In the lab, MoO3 (orthorhombic, Pnma) shows a formation enthalpy of -745 kJ/mol (298 K).
Q: What does r2SCAN give for molybdic anhydride (MoO$_3$) (space group No. 161)?
A: The energy of formation is -2.06 eV/atom.